Simulation summary

tetragonal MoSi₂ (110) contact on rhombohedral NaYS₂ (0001) / r2SCAN+rVV10 with HSE06 band edges (remark: this method failed a lab check: a barrier's change between two metals on one substrate) / n-type Schottky barrier: 2.25 eV / p-type Schottky barrier: 0.932 eV
cubic Ag (111) contact on orthorhombic Ca₃VN₃ (001), lattice match 2 / r2SCAN+rVV10 with HSE06 band edges (remark: this method failed a lab check: a barrier's change between two metals on one substrate) / n-type Schottky barrier: 0.659 eV / p-type Schottky barrier: 1.25 eV
cubic YP (100) contact on cubic ZnTe (100) / r2SCAN+rVV10 with HSE06 band edges (remark: this method failed a lab check: a barrier's change between two metals on one substrate) / n-type Schottky barrier: 1.78 eV / p-type Schottky barrier: 0.252 eV
tetragonal IrO₂ (100) contact on cubic CeO₂ (110) / r2SCAN+rVV10 with HSE06 band edges (remark: this method failed a lab check: a barrier's change between two metals on one substrate) / n-type Schottky barrier: 1.13 eV / p-type Schottky barrier: 2.35 eV
hexagonal Ti₃Se₄ (101̄0) contact on monoclinic ScAl₃N₄ (010) [wurtzite (11-20)] / r2SCAN+rVV10 with HSE06 band edges (remark: this method failed a lab check: a barrier's change between two metals on one substrate) / n-type Schottky barrier: 1.92 eV / p-type Schottky barrier: 3.12 eV
hexagonal Hf₂S (101̄0) contact on rhombohedral KHoS₂ (0001) / r2SCAN+rVV10 with HSE06 band edges (remark: this method failed a lab check: a barrier's change between two metals on one substrate; 4f levels left out) / n-type Schottky barrier: 2.90 eV / p-type Schottky barrier: 0.278 eV
a-Nd₀.₇Al₀.₃O₁.₅/4H-SiC gate stack / r2SCAN with hybrid band edges (remark: a learned potential made the glass; this method failed a lab check: barrier for electrons; 4f levels left out) / CBO (Nd₀.₇Al₀.₃O₁.₅ relative to 4H-SiC): 0.657 eV
Re(0001) on SnO2(110) (rutile structure) / r2SCAN+rVV10 with HSE06 band edges / n-type Schottky barrier: -0.143 eV
cubic Ag (110) contact on orthorhombic CaZrO₃ (010), lattice match 4 / r2SCAN+rVV10 with HSE06 band edges (remark: this method failed a lab check: a barrier's change between two metals on one substrate) / n-type Schottky barrier: 2.02 eV / p-type Schottky barrier: 3.62 eV
orthorhombic Fe₃C (110) contact on trigonal BaMg₂P₂ (101̄1) / r2SCAN+rVV10 with HSE06 band edges (remark: this method failed a lab check: a barrier's change between two metals on one substrate) / n-type Schottky barrier: -0.00381 eV / p-type Schottky barrier: 1.76 eV
a-Si₀.₉Ca₀.₁O₁.₉/4H-SiC gate stack / r2SCAN with hybrid band edges (remark: a learned potential made the glass; this method failed a lab check: barrier for electrons) / CBO (Si₀.₉Ca₀.₁O₁.₉ relative to 4H-SiC): 2.84 eV
monoclinic CuAl (001) contact on cubic ThO₂ (111) / r2SCAN+rVV10 with HSE06 band edges (remark: this method failed a lab check: a barrier's change between two metals on one substrate) / n-type Schottky barrier: 1.51 eV / p-type Schottky barrier: 4.52 eV
cubic Pt (110) contact on cubic Y₂O₃ (110) / r2SCAN+rVV10 with HSE06 band edges (remark: this method failed a lab check: a barrier's change between two metals on one substrate) / n-type Schottky barrier: 2.51 eV / p-type Schottky barrier: 3.17 eV
film of Ru (0001) on X1 oxyorthosilicate-type La₂SiO₅ (1̄01) / r2SCAN+rVV10 with HSE06 band edges / n-type Schottky barrier: 2.80 eV
cubic RuAl (100) contact on orthorhombic PbCl₂ (101), lattice match 2 / r2SCAN+rVV10 with HSE06 band edges (remark: this method failed a lab check: a barrier's change between two metals on one substrate) / n-type Schottky barrier: 1.09 eV / p-type Schottky barrier: 3.17 eV
cubic LaMg (100) contact on tetragonal Sr₂TiO₄ (001) / r2SCAN+rVV10 with HSE06 band edges (remark: this method failed a lab check: a barrier's change between two metals on one substrate) / n-type Schottky barrier: -0.0759 eV / p-type Schottky barrier: 3.61 eV
I41/amd Mo2N(001) on I-4 ZnIn2Te4(100) / r2SCAN+rVV10 with HSE06 band edges (remark: this method failed a lab check: a barrier's change between two metals on one substrate) / n-type Schottky barrier: 0.863 eV / p-type Schottky barrier: 0.583 eV
cubic Au (110) contact on tetragonal Nd₂O₂Te (103) / r2SCAN+rVV10 with HSE06 band edges (remark: this method failed a lab check: a barrier's change between two metals on one substrate; 4f levels left out) / n-type Schottky barrier: 0.970 eV / p-type Schottky barrier: 1.20 eV
ML α-In₂Se₃ (octahedral In down) in contact with graphite / r2SCAN+rVV10 with HSE06 band edges (remark: this method failed a lab check: a barrier's change between two contacts, against spectra) / n-type Schottky barrier: -0.0996 eV / p-type Schottky barrier: 1.64 eV
Sr₅Ge₃/Ge (110) Schottky junction / r2SCAN with HSE06 band edges / n-type Schottky barrier: 0.557 eV / p-type Schottky barrier: 0.0955 eV
cubic Cu (110) contact on orthorhombic Rb₂PtS₂ (011), lattice match 2 / r2SCAN+rVV10 with HSE06 band edges (remark: this method failed a lab check: a barrier's change between two metals on one substrate) / n-type Schottky barrier: 0.581 eV / p-type Schottky barrier: 1.83 eV
TaGe₂/ZnS (001) Schottky junction / r2SCAN with HSE06 band edges (remark: this method failed a lab check: a barrier's change between two contacts on one III–V crystal; this method failed a lab check: a barrier's change between two nitrides or other such compounds on Si or Ge) / n-type Schottky barrier: 1.19 eV / p-type Schottky barrier: 2.17 eV
Fm-3m Au(111) on F-43m GaSb(111)A / r2SCAN+rVV10 with HSE06 band edges (remark: this method failed a lab check: a barrier's change between two metals on one substrate) / n-type Schottky barrier: 0.474 eV / p-type Schottky barrier: 0.140 eV; vs observed: Au on GaSb: Schottky barrier for electrons 0.61 eV (300 K, vacuum cleaved, C-V), Schottky barrier for holes 0.07 eV
Tl on SiGe(110) / r2SCAN with HSE06 band edges / n-type Schottky barrier: 0.797 eV / p-type Schottky barrier: 0.237 eV